Simulation summary

r2SCAN run on PaPt (#63) (remark: the magnetic order is undecided) finished: net magnetic moment μ = 0.35 μ_B/atom
r2SCAN run on Ca2S4Sn (#62), (001) surface plane finished: specific surface energy = 0.62 J/m2
r2SCAN run on LiRuAl2 (Fm-3m) finished: K0 = 133 GPa
r²SCAN+U run on CuMgO2 (Cmme) finished: ρ_calc = 5.27 g cm⁻³, energy relative to competing phases = 29 meV atom⁻¹
r2SCAN run on BaIrO4 (#2), neutral O vacancy finished: vacancy-induced Δμ_tot = 2 μB
r2SCAN run on Ir3Ru3V (#176) finished: RMS Fermi velocity vF,rms = 4.47 10⁵ m/s, plasma energy along the a direction = 4.38 eV, intraband plasma frequency for b-axis polarisation = 4.38 eV, plasma frequency along the c axis = 4.22 eV
r²SCAN+rVV10 run on trilithium vanadate (#121) finished: heat of formation = -2.56 eV/atom
RPBE run on Cu3Ni (#65), (001) surface plane, no spin finished: specific surface energy = 1.14 J/m2
r²SCAN+U run on AlMnO3 (#2) finished: heat of formation = -2.66 eV/atom
r²SCAN+rVV10 run on TiZnAl17As19 (P1) finished: energy relative to competing phases = 42 meV atom⁻¹
r2SCAN run on Ni8OSe15 (Cm) finished: K0 = 76 GPa
PBEsol run on Re5W3Zr4 (#166), (10-11) surface plane finished: specific surface energy = 3.09 J/m2
r²SCAN+rVV10 run on rubidium(I) oxide (#136) finished: calculated E_gap = 0.42 eV
r²SCAN+U run on CoO4V (#63) finished: volume per atom = 10.6 A^3/atom
r2SCAN run on Ge12KPt4 (#204), (301) surface plane finished: specific surface energy = 0.85 J/m2
the study of a defect (r²SCAN, against HSE06's band edges) run on delafossite silver aluminium oxide (#166), Be replacing Al finished: dopant E_form (mid-gap Fermi level) = 1.94 eV